DFT results

Formula  Symmetry  System  Functional  Calculated max. energy gap near EF [eV]  Calculated E_gap (HOMO-LUMO) [eV]
Li3BiO4  #13  -  PBEsol  2.351  1.639
LaGaOSe2  #29  -  HSE06  2.617  2.617
Hg3Zn5S8  Pm  -  EV93  1.355  1.355
Hf2Sn2PtSe10  -  sheet  HSE12  1.755  1.755